Calculated properties

TiMo₃S₈ (P6̄m2) by r2SCAN+rVV10 -> formation energy -1.15 eV/atom
FeSb (Cmcm), biaxial ε∥ = +1%, (001) plane by PBEsol -> net magnetic moment 0.00 μB/atom